At the r2SCAN level, CoCuN4Sr4 (C2/m, monoclinic) shows a lattice parameter along the a axis of 13.11 Å, a lattice constant b of 3.833 Å, a unit-cell edge length c of 7.605 Å, a density ρ of 4.814 g/cm^3, a ⟨dNN⟩ of 2.086 Å and an angle between the a and c axes of the conventional cell of 107.3 degrees.
At the PBE level, a neutral zinc vacancy (V_Zn) (site 1 of 3) in ordered Cd0.25Zn0.75O (P3m1, trigonal) (supercell of 32 atoms) shows a mean radial shift ⟨Δr⟩ of the defect's first neighbours (negative if inward) of 0.203 Å and a maximum host-atom displacement of 0.231 Å.
At the r2SCAN level, mercury on the silver site (Hg_Ag) (9-fold site) in Ag4In6Rb (P-6m2, hexagonal) (with 25% mercury) shows a lattice parameter along the a axis of 8.340 Å, a unit-cell edge length c of 4.598 Å, an average of the 9 shortest interatomic distances from the doping site of 3.015 Å and a ΔV_atom/V_atom of 3.648 %.
According to PBEsol, ordered Cd0.2Hg0.2Zn0.6S (R3m, rhombohedral) has an orientationally averaged effective hole mass (harmonic average) of 0.334 m₀, a Voigt–Reuss–Hill shear modulus of 22.89 GPa, an E_VRH of 61.87 GPa, an elastic tensor component C11 of 104.1 GPa and an elastic tensor component C12 of 48.47 GPa.
According to HSE06, a sheet of Sn2S3Se has an ionization potential of 6.84 eV.
At the LDA level, BaSrHfZrO6 (Cm) (remark: doubtful: it includes the strain energy of another functional's geometry) shows an E_mix (ref. BaSrHf2O6 and BaSrZr2O6, both Imm2) of 0.135 meV/atom.
According to LDA, a sheet of 4H-SnS2 (P63mc) (3 layers) has an ionization potential of 6.81 eV. Experiment gives SnS2 (P-3m1) an ionisation energy of 6.44 eV (single crystal, 300 K, slight surface contamination, possible band bending, XPS).
At the SCAN level, Al5InPAs5 (Pm) (remark: doubtful: it includes the strain energy of another functional's geometry) shows a heat of formation of -0.57 eV atom⁻¹.
At the PBEsol level, an atomically thin sheet of ordered In0.375Ga0.625Se shows a ⟨dNN⟩ of 2.490 Å, a distance between the outermost atomic planes of 5.224 Å, a lattice parameter along the a axis of 7.663 Å, a lattice constant b of 13.30 Å, an average bond length from In to its 4 closest atoms of 2.619 Å and an average bond length from Ga to its 4 closest atoms of 2.495 Å.
At the HSE06@PBE level, a (110) slab of AsIn (around 9 angstroms thick, outermost arsenic swapped out for antimony) shows a computed minimum direct energy gap of 1.149 eV.
According to PBEsol, carbon on the nitrogen site (C_N) (site 2 of 2) in AlN3Sc2 (Immm, orthorhombic) (with 16.7% carbon) (remark: doubtful) has a total spin magnetic moment of the cell of 0.002 Bohr magnetons and a highest spin magnetic moment among all atomic sites of 0.001 Bohr magnetons.
According to PBE, iron on the tungsten site (Fe_W) in BW2 (I4/mcm, tetragonal) (-2% (001) epitaxial strain, dopant fraction 1/16) has a substitution energy of 0.16 eV.
According to mBJ, P substituting for O in Na3OCl (Pm-3m) (25% P) has a total spin magnetic moment of the cell of 1 Bohr magnetons and a highest spin magnetic moment among all atomic sites of 0.459 Bohr magnetons.
According to r2SCAN, sulfur on the chlorine site (S_Cl) in AsCa2Cl (P3m1, trigonal) (1 in every 9 substituted) has a lattice parameter along the a axis of 4.334 Å, a unit-cell edge length c of 7.339 Å, an average of the 4 shortest interatomic distances from the doping site of 2.774 Å and a ΔV_atom/V_atom of -0.637 %.
At the r2SCAN level, a neutral sodium vacancy (V_Na) (site 1 of 2) in Cl8Na2Ti3 (R3m, rhombohedral) (supercell of 26 atoms) (remark: doubtful: two programs disagree under PBEsol) shows a total spin magnetic moment of the cell of 1.003 Bohr magnetons.
At the EAM (force field) level, FeNi4 (C2/m, monoclinic) shows a volume per atom of 10.6 Å3/atom.
According to WC, the (001) surface of SrSi2 (P4332) (9.7 Å film) has a work function Φ of 3.36 eV.
According to PBE, a neutral Si vacancy (site 4 of 5) in GeSi5N8 (Pm) (28-atom cell) (remark: doubtful) has a highest spin magnetic moment among all atomic sites of 0.591 Bohr magnetons.
According to LDA, a (11-20) slab of AlB3N4 (P3m1, trigonal) (5.4 Å thick film) (remark: doubtful: it includes the strain energy of another functional's geometry) has a surface formation energy of 1.26 J/m^2.
According to PET-OMat-S (machine-learned potential), ordered Ga0.5Al0.5As0.5Sb0.5 (Cm, monoclinic) has a Voigt–Reuss–Hill shear modulus of 33.08 GPa and an E_VRH of 82.32 GPa.
According to PBE, Cl substituting for O (site 3 of 3) in KLaTi2O6 (P4/mmm) (8.33% Cl) (remark: doubtful: the moment doesn't fit the electron count, so bands are partly filled on this k-mesh) has a computed maximum gap around the Fermi energy of 2.024 eV and a computed E_gap (HOMO-LUMO) of 0.000 eV.
According to revTPSS, VW2NbS8 (Pmm2) (remark: doubtful) has a spin polarization near the Fermi level of -5.85 % and a highest spin magnetic moment among all atomic sites of 0.315 Bohr magnetons.
At the PET-OMat-S (machine-learned potential) level, AgCu2TiW (I4mm, tetragonal) shows a bulk elastic modulus of 144 GPa.
At the HSEsol level, ordered In0.5Al0.25Ga0.25P0.75As0.25 (Amm2, orthorhombic) (remark: doubtful: it includes the strain energy of another functional's geometry) shows an E_mix (ref. In2Ga2P3As and In2Al2P3As, both Amm2) of 4.116 meV/atom.